compound	symmetry	system	method	remark	result
hydroxylated (-111) surface of monoclinic HfO2 with 2.3 terminal OH/nm² and 2.3 bridging OH/nm²	-	band of the Mo-O stretch of O bonded to three Hf and Mo (mixed with the Mo-O stretch of OH bonded to Hf and Mo; Hf-O stretch of O bonded to three Hf and Mo; one mode per cell) at the reacting site after the step O-MoF5* + H2O → O-MoF4(OH)* + HF (earlier: MoF6 binds at O-H and loses F as HF), 1.3 nm² per periodic cell	DFT (PBEsol)	not checked against measurements; other bonds also changed, which the equation doesn't show; the product may have lower forms; rough, from few k-points	infrared intensity (per cell, summed over both in-plane directions) 39 km/mol
interstitial O near the interface of HfO2 on Si(001)	-	7.1 Å into the amorphous HfO2 from interface 2, the lower (001) face of Si against HfO2, bonded to 2 Hf + 1 O at charge 0, bonded to 3 Hf at charge -2, Fermi level at the VBM of Si, against O2 molecules	HSE06 hybrid DFT	one site in one model; not checked against measurements	formation energy (charge 0) 1.20 eV
baddeleyite (O2Zr)	-	substitutional cobalt impurity at the zirconium site (Co_Zr), charge -2, spin 3/2, about C1 symmetry, nucleus: O with 3 Zr at 2.10 to 2.22 Å and 1 Co at 2.25 Å, 2.25 Å from the atom with the most spin	r2SCAN on HSE06 geometries	-	quadrupole coupling eQVzz/h of ¹⁷O -0.60 MHz; net spin on the atom (in its Voronoi cell) 0.037 electrons
transition state of the gas-phase insertion WH2Cp2 + SiHCl → WH(SiH2Cl)Cp2	-	on the singlet potential energy surface	ωB97X-D3(BJ)	-	W-H distance (breaking bond) 2.14 Å; W-H Mayer bond order (breaking bond) 0.22; W-Si distance (forming bond) 2.69 Å; W-Si Mayer bond order (forming bond) 0.69; Si-H distance (forming bond) 1.58 Å; Si-H Mayer bond order (forming bond) 0.73
AlAs	F-43m	constant hydrostatic P = 8 GPa, tension ∥ [100], other σ_ij relaxed, σ and ε referenced to the state under P alone	r2SCAN meta-GGA	-	true tensile stress (at 1% tensile strain) 0.83 GPa; true tensile stress (at 2.5% tensile strain) 2.15 GPa; true tensile stress (at 5% tensile strain) 4.60 GPa; true tensile stress (at 7.5% tensile strain) 7.28 GPa; true tensile stress (at 10% tensile strain) 10.2 GPa; true tensile stress (at 12.5% tensile strain) 13.2 GPa
bare α-MoO3(010)	-	ligand transfer O* + CH3COCl → O-CO(CH3)* + Cl*, which hands Cl to a top Mo atom (originally bonded to 6 O), 1.29 nm² cell	r2SCAN+rVV10	the slab may be too thin	Cl-Mo distance at the transition state (a bond that the reaction forms) 2.67 Å; C-O distance at the transition state (a bond that the reaction forms) 1.91 Å; C-Cl distance at the transition state (a bond that the reaction breaks) 2.35 Å; lower bound on the transition state's imaginary frequency 259 cm-1
pyridine adsorbed on 4H-SiC(000-1), with one H on each top C atom	-	molecular adsorbate, areal density 1.02 nm⁻²	r2SCAN+rVV10	-	deformation energy of the surface 0.00 eV; deformation energy of the adsorbate 0.00 eV; interaction energy of the deformed adsorbate and surface -0.39 eV; nonlocal dispersion term of the adsorption energy -0.30 eV
otherwise Cl-saturated Ge(001)(2×1)	-	reaction GeCl2(g) → GeCl2* (addition to dangling bonds; the Ge atom bridges the two sites) at the two atoms of one dimer (bare Ge and bare Ge), in-plane supercell area 2.56 nm²	RPBE//r2SCAN+rVV10	not checked against measurements; one of the step's bonds has already formed	adsorption energy before reaction (negative if bound) 0.80 eV
tetragonal O3SrTi	-	substitutional nickel impurity at the titanium site (Ni_Ti), charge -1, spin 1/2, about C1 symmetry, nucleus: Ti with 6 O at 1.84 to 2.04 Å, 3.88 Å from the atom with the most spin, mean of 2 alike	r2SCAN on HSE06 geometries	not checked against measurements; some of the distortion may be the host's own	quadrupole coupling eQVzz/h of ⁴⁷Ti -16.5 MHz
lone Ru adatom on stepped Os(0001) at the B step (triangular microfacet)	-	-	r2SCAN+rVV10	this method missed its lab check on barriers; functionals disagree on its spin	hopping barrier on the upper terrace 0.509 eV; hopping barrier along the step's foot 0.701 eV; barrier for descending the step by a hop, from its upper edge 0.375 eV; Ehrlich-Schwoebel barrier by a hop (descent saddle less terrace saddle) -0.019 eV
vapor-phase conversion of In(CH3)3 to In(N(CH3)2)(CH3)2 by protonolysis with HN(CH3)2 (byproduct CH4)	-	-	transition-state theory with Eckart tunneling on r2SCAN-D4//ωB97X-D3(BJ)	the same calculation in ωB97M-V missed its lab check on rates	log10 of the rate constant in cm³ molecule⁻¹ s⁻¹ (100 °C, high-pressure limit) -20.5; log10 of the rate constant in cm³ molecule⁻¹ s⁻¹ (200 °C, high-pressure limit) -19.5; log10 of the rate constant in cm³ molecule⁻¹ s⁻¹ (300 °C, high-pressure limit) -18.7; log10 of the rate constant in cm³ molecule⁻¹ s⁻¹ (400 °C, high-pressure limit) -18.1
pristine Ag(111)	-	ordered monolayer of the alkyne C6H10 (R-C≡CH → RCC* + ½ H2, R = butyl), 2-molecule cell, 3.97 molecules/nm²	rev-vdW-DF2	not checked against measurements	reaction energy per molecule (from the uncoated surface and the gas, negative if favourable) -0.36 eV; reaction energy per area (from the uncoated surface and the gas, negative if favourable) -1.4 eV/nm²; work function of the uncoated surface 4.78 eV
Si2H6(a) → SiH3SiH2(a) + H(a) on Si-terminated t-WSi2(112) predosed to a coverage of 12.9 O atoms/nm²	-	slab cell with a surface area of 1.24 nm²	optB88-vdW//rev-vdW-DF2	the same calculation in rev-vdW-DF2 missed its lab check on clean surfaces' barriers; the surface itself rearranges; may include a further rebuilding of the surface; it binds differently on the clean surface	energy of the transition state less that on the clean surface, both relative to the gas 0.74 eV
gas-phase ion-pair formation e⁻ + TeMe(NHtBu) → Te(NHtBu)⁺ + CH3⁻ + e⁻	-	-	CCSD(T)//ωB97X-D3(BJ)	not checked against measurements; a ground state's spin is unsure	thermochemical threshold energy at 0 K 9.50 eV
the gas-phase ligand exchange Rh(hfac)(CO)2 + SiH(CH3)3 → RhH(CO)2 + Si(CH3)3(OC(CF3)(CHC(CF3)(O)))	-	hfac: hexafluoroacetylacetonate	ωB97X-D3(BJ)	-	activation entropy at 298 K and 1 bar (from separated reactants, singlet path) -173.8 J/(mol K); zero-point contribution to the activation enthalpy (from separated reactants, singlet path) 1.5 kJ/mol
periclase (MgO)	-	sodium–vacancy defect pair (Na_Mg–V_Mg), charge 0, spin 3/2, about Cs symmetry, nucleus: O with 5 Mg at 2.04 to 2.08 Å, 3.05 Å from the atom with the most spin, mean of 2 alike	HSE06 hybrid DFT	-	isotropic ¹⁷O hyperfine coupling a -4.58 MHz; axial ¹⁷O hyperfine coupling b (A∥ = a + 2b) -4.70 MHz; quadrupole coupling eQVzz/h of ¹⁷O -0.93 MHz; field-gradient asymmetry η 0.85; net spin on the atom (in its Voronoi cell) 0.111 electrons; net s spin on the atom (in its PAW sphere) 0.003 electrons
SnO2 (amorphous)	-	reaction Sn-O + H2O → Sn-OH + H-O of one molecule with one Sn-O bond, at the transition state of one 1.97-Å bond, selected as giving a low product energy, whose attacked Sn carries 5 O and whose leaving O carries 2 Sn set at 142° to the bond	r2SCAN+rVV10	a learned potential made the glass; other bonds change too; the attacked bond doesn't fully break	imaginary wavenumber with the rest of the glass held still 734 cm-1; distance from the attacked Sn to the leaving O 2.04 Å; distance from the attacked Sn to the molecule's O 2.50 Å; distance from the molecule's O to the transferred H 1.14 Å; distance from the leaving O to the transferred H 1.34 Å
AlNTi2	P63/mmc	germanium interstitial defect (Ge_i)	r2SCAN meta-GGA	-	Bader charge of Ge -2.59 e; magnetic moment of Ge 0 μB; relaxation volume 10.7 Å³; shortest Ge-Al distance 2.32 Å; shortest Ge-Ti distance 2.75 Å
a-In–Ga–Zn–O with cation ratio In:Ga:Zn = 2:3:1	-	In atom (bonded to 5 O; 2.84 Å from the defect) at an O vacancy (charge 0; the missing O was bonded to 2 In, 1 Ga and 1 Zn; nearest metals In at 1.9 Å, Ga at 2.2 Å, Zn at 2.4 Å, In at 2.8 Å and Ga at 3.5 Å)	r2SCAN meta-GGA	not checked against measurements; a learned potential made the glass; with the core hole its sign may differ	initial-state In 1s binding-energy shift (relative to its element's mean in the defect-free film) 0.64 eV; initial-state In 1s binding-energy shift (relative to the same atom without the defect) 0.40 eV
adsorbed CH3C(C)O on Pt(111)	-	-	r2SCAN+rVV10//rev-vdW-DF2	the same calculation in rev-vdW-DF2 missed its lab check	formation energy (against CH4(g), H2O(g) and H2(g)) 3.28 eV
Ga-Zn-O in the amorphous phase (Ga:Zn at. ratio 1:1)	-	Ga atom (bonded to 4 O; 3.80 Å from the defect) at an O vacancy holding two H (charge 0; as two H on metals; the missing O was bonded to 2 Ga and 1 Zn; nearest metals Ga at 1.8 Å, Ga at 1.9 Å, Zn at 2.4 Å, Zn at 2.6 Å and Ga at 3.4 Å)	r2SCAN meta-GGA	such values missed their lab check; a learned potential made the glass; includes a lasting rearrangement of the glass; the sign means little, as η is near 1	quadrupole coupling C_Q of ⁷¹Ga -9.6 MHz; field-gradient asymmetry η 0.94
transition state of the gas-phase protolysis Ir(EtCp)(CO)2 + HCl → IrCl(CO)2 + EtCpH	-	singlet path; EtCpH: 1-ethylcyclopentadiene	ωB97X-D3(BJ)	-	Ir-C distance (breaking bond) 2.23 Å; Ir-C Mayer bond order (breaking bond) 1.70; H-Cl distance (breaking bond) 1.76 Å; H-Cl Mayer bond order (breaking bond) 0.39; Ir-Cl distance (forming bond) 3.27 Å; Ir-Cl Mayer bond order (forming bond) 0.20
HfO4Zr	P-1	silver interstitial defect (Ag_i), atomically ordered alloy, growth limit most favourable to defect formation, silver chemical potential of 0 eV measured from the element	r2SCAN with HSE06 band edges	a lower state may be missing; not checked against measurements	formation energy with Fermi level at valence band top (charge +2) -0.20 eV; formation energy with Fermi level at valence band top (charge +1) 1.44 eV; formation energy with Fermi level at valence band top (charge 0) 6.13 eV; formation energy with Fermi level at valence band top (charge -1) 10.57 eV; formation energy with Fermi level in mid gap 4.13 eV
SiGe cluster model GeH(SiH3)2-OH in the intermediate state of its Ge–O bond-breaking reaction with F⁻ in water	-	3 further explicit waters, etchant at 1 mol/L, associative path; at this point: adduct	ωB97M-V/SMD//B3LYP-D4	-	Ge-O Wiberg bond order (bond to the leaving group) 0.58; intrinsic atomic orbital charge on the central Ge 0.50 e; intrinsic atomic orbital charge on the leaving O -0.90 e; Ge-F Wiberg bond order (new bond) 0.17
vacant O site in amorphous In–Mg oxide (In:Mg = 5:1)	-	average over sites, Fermi energy at the conduction band bottom, with respect to ½O2	r2SCAN meta-GGA	a learned potential made the glass; not checked against measurements; some of its traps are shallow in r2SCAN, and may ionise in a larger cell	formation energy (charge 0) 3.53 eV
pseudomorphic Si0.5Ge0.5/Si(001)	-	Si atom (bonded to 1 Si at 2.36 Å and 2 Ge at 2.39 to 2.56 Å; 2.0 Å from the defect's centre; 3.5 Å into the Si0.5Ge0.5 from the interface) at a Ge vacancy (charge 0; 2.1 Å into the Si0.5Ge0.5 from the interface) in a stack	HSE06 ΔSCF	atoms' shifts narrowly missed their lab check; one small model of the interface; the frozen core made Si's shifts 12% too large in test molecules	core-level Si 2p binding-energy shift (relative to the same atom without the defect) 0.10 eV
amorphous SiOCN with 11% H (modelled as Si40O40N18C10H14)	-	reaction Si-C + HCl → Si-Cl + H-C of one molecule with one Si-C bond, at one 2.02 Å bond picked as typical, with the attacked Si bonded to 2 O and 2 C, and the leaving C to 4 Si at angles of 100°, 110° and 122° to the bond	r2SCAN+rVV10	the glass is a bond-switching model; other bonds change too	zero-point correction to the reaction energy (from the free gas and the empty glass) 0.16 eV
B4 OZn	-	nitrogen–sulfur defect pair (N_O–S_O), charge +2, spin 1/2, about C1 symmetry, nucleus: Zn with 2 O at 1.85 to 1.86 Å, 1 N at 2.07 Å and 1 S at 2.38 Å, 2.07 Å from the atom with the most spin	r2SCAN on HSE06 geometries	the isotropic part lacks core polarization	isotropic ⁶⁷Zn hyperfine coupling a -7.17 MHz; axial ⁶⁷Zn hyperfine coupling b (A∥ = a + 2b) 5.55 MHz
the reaction Ru(dmbd)(CO)3* → Ru(CH3C(CH2)C(CH2)CH2)(CO)3* + H* on Ru(10-15) precovered with 5.9 CO per nm²	-	1.69 nm² cell, dmbd: 2,3-dimethylbutadiene	r2SCAN+rVV10//rev-vdW-DF2	the same calculation in rev-vdW-DF2 missed its lab check on clean surfaces' barriers; any barrier to entering the layer is left out	energy of the transition state relative to the gas-phase reactant -4.84 eV
the reaction 6 W(s) + chd(g) → 6 WC(s) + 4 H2(g)	-	chd: 1,3-cyclohexadiene	r2SCAN+rVV10//rev-vdW-DF2	not checked against measurements	electronic reaction energy -2.88 eV; reaction free energy with each gas at 1 bar (200 °C) -5.15 eV; reaction free energy with each gas at 1 bar (300 °C) -5.43 eV; reaction free energy with each gas at 1 bar (400 °C) -5.71 eV
Si3H8* → SiH3SiH2* + SiH3* on iPr-amd-precovered (1.3 nm⁻²) Co/Si-terminated CoSi(100)	-	1.56 nm² cell, iPr-amd: N,N'-diisopropylacetamidinate	optB88-vdW//rev-vdW-DF2	not checked against measurements; an adsorbate has partly split; an adsorbed state may be short-lived; it may split as it lands	reaction energy (each species adsorbed separately) -0.73 eV
layered hexagonal phase of GaN containing beryllium at 16.7% and titanium at 16.7% of the cation sites, constrained to stay flat	-	unstressed, disorder represented by a single Ga32Be8Ti8N48 quasirandom cell	r2SCAN+rVV10	-	volume per cation site 21.27 Å³; c/a ratio 1.429